{"compound": "Li3NiF5", "space_group": "R3m, no. 160", "method": "r²SCAN+U", "density [g/cm³]": 3.23, "energy above competing phases [meV/atom]": 74}
{"compound": "CdPd2F6", "space_group": "Pmn2_1, no. 31", "method": "r2SCAN meta-GGA", "density [g/cm³]": 5.55, "cohesive energy [eV/atom]": 3.32}
{"compound": "CaGdBi", "space_group": "P6_3/mmc, no. 194", "method": "DFT (PBE)", "density [g/cm³]": 7.39, "energy above competing phases [meV/atom]": 159, "cohesive energy [eV/atom]": 3.27, "states at Fermi level [per eV per atom]": 1.12}
{"compound": "K2TiS3", "space_group": "C2/c", "method": "DFT (PBE)", "density [g/cm³]": 2.26, "cohesive energy [eV/atom]": 4.09}
{"compound": "GaBr", "space_group": "Pnma, no. 62", "method": "r²SCAN+rVV10", "density [g/cm³]": 4.69, "cohesive energy [eV/atom]": 2.78}
{"compound": "ScRu2C2", "space_group": "P-3m1, no. 164", "method": "r2SCAN meta-GGA", "density [g/cm³]": 7.53, "energy above competing phases [meV/atom]": 61, "cohesive energy [eV/atom]": 6.62, "states at Fermi level [per eV per atom]": 0.57}
{"compound": "BaThAt6", "space_group": "R3, no. 146", "method": "r2SCAN meta-GGA", "density [g/cm³]": 5.98, "energy above competing phases [meV/atom]": 27}
{"compound": "TiCoSi", "space_group": "Pnma", "method": "DFT (PBE)", "density [g/cm³]": 5.73, "energy above competing phases [meV/atom]": -73, "cohesive energy [eV/atom]": 5.77, "states at Fermi level [per eV per atom]": 0.92}
{"compound": "Zn3MoN4", "space_group": "Pmn2_1, no. 31", "method": "r²SCAN+rVV10", "density [g/cm³]": 6.03, "energy above competing phases [meV/atom]": -115, "cohesive energy [eV/atom]": 4.17}
{"compound": "TlTiF6", "space_group": "R-3", "method": "r2SCAN meta-GGA", "density [g/cm³]": 4.99, "cohesive energy [eV/atom]": 4.47}
{"compound": "VWF6", "space_group": "R-3, no. 148", "method": "r2SCAN meta-GGA", "density [g/cm³]": 5.40, "energy above competing phases [meV/atom]": 117, "cohesive energy [eV/atom]": 5.03, "states at Fermi level [per eV per atom]": 0.24}
{"compound": "AlH3", "space_group": "R-3c, no. 167", "method": "r2SCAN meta-GGA", "density [g/cm³]": 1.49, "energy above competing phases [meV/atom]": -50, "cohesive energy [eV/atom]": 2.72, "experimental value": "density 1.477 g/cm³ (α), cohesive energy 2.67 eV per atom"}
{"compound": "ThWOs2", "space_group": "R-3m, no. 166", "method": "r2SCAN meta-GGA", "density [g/cm³]": 17.45, "energy above competing phases [meV/atom]": 82, "cohesive energy [eV/atom]": 7.65, "states at Fermi level [per eV per atom]": 0.69}
{"compound": "Na2ZrCl6", "space_group": "Pnnm, no. 58", "method": "r2SCAN meta-GGA", "density [g/cm³]": 2.46, "energy above competing phases [meV/atom]": 9, "cohesive energy [eV/atom]": 3.86, "experimental value": "Na2ZrCl6 (P-3m1): density 2.43 g/cm³ (298 K)"}
{"compound": "AgAuS", "space_group": "C2/m, no. 12", "method": "r²SCAN+rVV10", "density [g/cm³]": 8.37, "cohesive energy [eV/atom]": 3.42, "experimental value": "AgAuS (petrovskaite): density 9.44 g/cm³ (X-ray density)"}
{"compound": "TiW2B6", "space_group": "P6_3/mmc, no. 194", "method": "DFT (PBE)", "density [g/cm³]": 10.19, "energy above competing phases [meV/atom]": 125, "cohesive energy [eV/atom]": 7.07, "states at Fermi level [per eV per atom]": 0.38}
{"compound": "KZn4As3", "space_group": "Cmcm, no. 63", "method": "r2SCAN meta-GGA", "density [g/cm³]": 4.82, "energy above competing phases [meV/atom]": 8, "cohesive energy [eV/atom]": 2.30}
{"compound": "NaZnH3", "space_group": "Pm-3m, no. 221", "method": "DFT (PBE)", "density [g/cm³]": 3.04, "energy above competing phases [meV/atom]": 101, "cohesive energy [eV/atom]": 1.81, "states at Fermi level [per eV per atom]": 0.07}
{"compound": "Rb4NiO5", "space_group": "P-1, no. 2", "method": "r²SCAN+U", "density [g/cm³]": 3.81, "energy above competing phases [meV/atom]": 54}
{"compound": "Ti3NiAl5", "space_group": "Imma", "method": "r2SCAN meta-GGA", "density [g/cm³]": 4.11, "energy above competing phases [meV/atom]": 16, "cohesive energy [eV/atom]": 4.58, "states at Fermi level [per eV per atom]": 0.62}
{"compound": "TaGeSi", "space_group": "P3_212, no. 153", "method": "r2SCAN meta-GGA", "density [g/cm³]": 10.25, "energy above competing phases [meV/atom]": 84, "cohesive energy [eV/atom]": 5.80, "states at Fermi level [per eV per atom]": 0.39}
{"compound": "K2ZnBr4", "space_group": "P21", "method": "r²SCAN+rVV10", "density [g/cm³]": 3.43, "energy above competing phases [meV/atom]": -18, "cohesive energy [eV/atom]": 2.95}
{"compound": "InO(OH)", "space_group": "Pmn2_1, no. 31", "method": "r²SCAN+rVV10", "density [g/cm³]": 6.19, "energy above competing phases [meV/atom]": -8, "experimental value": "density 6.25 g/cm³ (X-ray density)"}
{"compound": "SrGaN", "space_group": "P4/nmm, no. 129", "method": "r2SCAN meta-GGA", "density [g/cm³]": 5.08, "states at Fermi level [per eV per atom]": 0.17}
{"compound": "Li2SnSiSe4", "space_group": "I-42m", "method": "r²SCAN+rVV10", "density [g/cm³]": 4.38, "energy above competing phases [meV/atom]": 27, "cohesive energy [eV/atom]": 3.63}
{"compound": "silicane (SiH)", "space_group": "P-3m1, no. 164", "method": "r2SCAN meta-GGA", "density [g/cm³]": 1.39, "energy above competing phases [meV/atom]": 38, "cohesive energy [eV/atom]": 3.47}
{"compound": "NaCaSbTe3", "space_group": "Cm, no. 8", "method": "r²SCAN+rVV10", "density [g/cm³]": 4.93, "energy above competing phases [meV/atom]": 26, "cohesive energy [eV/atom]": 3.25}
{"compound": "ReO3", "space_group": "Pmmm", "method": "r2SCAN meta-GGA", "density [g/cm³]": 7.07, "energy above competing phases [meV/atom]": 31, "cohesive energy [eV/atom]": 5.75, "states at Fermi level [per eV per atom]": 0.26, "experimental value": "ReO3 (Pm-3m): density 7.43 g/cm³"}
{"compound": "ScPdSn", "space_group": "P-62m, no. 189", "method": "r2SCAN meta-GGA", "density [g/cm³]": 7.70, "energy above competing phases [meV/atom]": -47, "cohesive energy [eV/atom]": 4.67, "states at Fermi level [per eV per atom]": 0.28}
{"compound": "NaRh(CN)2", "space_group": "Cm", "method": "r2SCAN meta-GGA", "density [g/cm³]": 3.13, "cohesive energy [eV/atom]": 5.37}
{"compound": "Ba2CdScTe4I", "space_group": "Cmc2_1, no. 36", "method": "r2SCAN meta-GGA", "density [g/cm³]": 5.46, "energy above competing phases [meV/atom]": 43, "cohesive energy [eV/atom]": 3.72}
{"compound": "CePd3Al5", "space_group": "Cmcm, no. 63", "method": "r2SCAN meta-GGA", "density [g/cm³]": 5.97, "energy above competing phases [meV/atom]": 84, "cohesive energy [eV/atom]": 4.54, "states at Fermi level [per eV per atom]": 0.42}